Simulation summary

diffusion Monte Carlo on cohesion (with LDA's fixed nodes, against r²SCAN) gives Al$_{2}$BaI$_{8}$ in P$\bar{4}$n2 a ΔE$_{coh}$ (DMC − DFT) of 0.04 eV per atom.
diffusion Monte Carlo on cohesion (with LDA's fixed nodes, against r²SCAN+rVV10) gives LiOH·H$_{2}$O in C2/m a ΔE$_{coh}$ (DMC − DFT) of -0.04 eV per atom.
diffusion Monte Carlo on cohesion (with LDA's fixed nodes, against r²SCAN+rVV10) predicts that KP$_{3}$I$_{4}$ in P2$_{1}$/c has a ΔE$_{coh}$ (DMC − DFT) of -0.17 eV per atom.
diffusion Monte Carlo on cohesion (with LDA's fixed nodes, against r²SCAN+rVV10) gives rubidium hexaiodotellurate in Fm$\bar{3}$m a ΔE$_{coh}$ (DMC − DFT) of -0.13 eV per atom.
diffusion Monte Carlo on cohesion (with LDA's fixed nodes, against r²SCAN) gives Cs$_{3}$C$_{2}$Br in Cm a ΔE$_{coh}$ (DMC − DFT) of 0.07 eV per atom.
diffusion Monte Carlo on cohesion (with LDA's fixed nodes, against r²SCAN) gives barium tritelluride in P$\bar{4}$2$_{1}$m a ΔE$_{coh}$ (DMC − DFT) of 0.07 eV per atom.
diffusion Monte Carlo on cohesion (with LDA's fixed nodes, against r²SCAN) gives cubic potassium fluorosilicate a ΔE$_{coh}$ (DMC − DFT) of 0.03 eV per atom.
diffusion Monte Carlo on cohesion (with LDA's fixed nodes, against r²SCAN) predicts that rock-salt barium monoxide in Fm$\bar{3}$m has a ΔE$_{coh}$ (DMC − DFT) of -0.19 eV per atom.
diffusion Monte Carlo on cohesion (with LDA's fixed nodes, against r²SCAN) gives aluminum antimonide a ΔE$_{coh}$ (DMC − DFT) of 0.02 eV per atom.
diffusion Monte Carlo on cohesion (with LDA's fixed nodes, against r²SCAN+rVV10) gives Na2SeI6 in Fddd a ΔE$_{coh}$ (DMC − DFT) of -0.16 eV per atom.
diffusion Monte Carlo on cohesion (with LDA's fixed nodes, against r²SCAN) gives Mg$_{4}$CN$_{4}$ in Pnma a ΔE$_{coh}$ (DMC − DFT) of -0.10 eV per atom.
diffusion Monte Carlo on cohesion (with LDA's fixed nodes, against r²SCAN+rVV10) gives TeSe$_{2}$ in C2 a ΔE$_{coh}$ (DMC − DFT) of -0.21 eV per atom.
diffusion Monte Carlo on cohesion (with LDA's fixed nodes, against r²SCAN+rVV10) predicts that boron arsenate in Cc has a ΔE$_{coh}$ (DMC − DFT) of -0.07 eV per atom.
diffusion Monte Carlo on cohesion (with LDA's fixed nodes, against r²SCAN+rVV10) gives arsenic(V) oxide in C2/c a ΔE$_{coh}$ (DMC − DFT) of -0.06 eV per atom.
diffusion Monte Carlo on cohesion (with LDA's fixed nodes, against r²SCAN) gives Al$_{3}$Be$_{6}$MgCa$_{2}$P$_{9}$ in P6$_{3}$ a ΔE$_{coh}$ (DMC − DFT) of -0.19 eV per atom.
diffusion Monte Carlo on cohesion (with LDA's fixed nodes, against r²SCAN+rVV10) gives MgB2C2 in Pbcn a ΔE$_{coh}$ (DMC − DFT) of -0.21 eV per atom.
diffusion Monte Carlo on cohesion (with LDA's fixed nodes, against r²SCAN) predicts that AlSbO4 in R32 has a ΔE$_{coh}$ (DMC − DFT) of 0.07 eV per atom.
diffusion Monte Carlo on cohesion (with LDA's fixed nodes, against r²SCAN+rVV10) gives MgTeO$_{4}$ in P2$_{1}$/c a ΔE$_{coh}$ (DMC − DFT) of -0.36 eV per atom.
diffusion Monte Carlo on cohesion (with LDA's fixed nodes, against r²SCAN) gives magnesium aluminum oxide spinel a ΔE$_{coh}$ (DMC − DFT) of -0.06 eV per atom.
diffusion Monte Carlo on cohesion (with LDA's fixed nodes, against r²SCAN) predicts that chloryl fluoride in P2$_{1}$2$_{1}$2$_{1}$ has a ΔE$_{coh}$ (DMC − DFT) of -0.28 eV per atom.
diffusion Monte Carlo on cohesion (with LDA's fixed nodes, against r²SCAN) predicts that AlSiCN in P3m1 has a ΔE$_{coh}$ (DMC − DFT) of 0.01 eV per atom.
diffusion Monte Carlo on cohesion (with LDA's fixed nodes, against r²SCAN+rVV10) gives B6Sb in R-3m a ΔE$_{coh}$ (DMC − DFT) of -0.23 eV per atom.
diffusion Monte Carlo on cohesion (with LDA's fixed nodes, against r²SCAN) gives SrAl2Sb2O7 in R32 a ΔE$_{coh}$ (DMC − DFT) of 0.02 eV per atom.
diffusion Monte Carlo on cohesion (with LDA's fixed nodes, against r²SCAN) gives ordered Mg$_{0.75}$Zn$_{0.25}$O in I4/mmm a ΔE$_{coh}$ (DMC − DFT) of -0.12 eV per atom.
diffusion Monte Carlo on cohesion (with LDA's fixed nodes, against r²SCAN) predicts that rock-salt lithium bromide has a ΔE$_{coh}$ (DMC − DFT) of 0.14 eV per atom.
diffusion Monte Carlo on cohesion (with LDA's fixed nodes, against r²SCAN) predicts that SiPN3 in Cc has a ΔE$_{coh}$ (DMC − DFT) of 0.02 eV per atom.
diffusion Monte Carlo on cohesion (with LDA's fixed nodes, against r²SCAN) gives Be$_{23}$Si$_{5}$N$_{22}$ in Pm a ΔE$_{coh}$ (DMC − DFT) of -0.19 eV per atom.
diffusion Monte Carlo on cohesion (with LDA's fixed nodes, against r²SCAN) gives AlAsF$_{8}$ in P$\bar{1}$ a ΔE$_{coh}$ (DMC − DFT) of 0.02 eV per atom.
diffusion Monte Carlo on cohesion (with LDA's fixed nodes, against r²SCAN) predicts that orthorhombic MgSiN2 in Pna21 has a ΔE$_{coh}$ (DMC − DFT) of 0.00 eV per atom.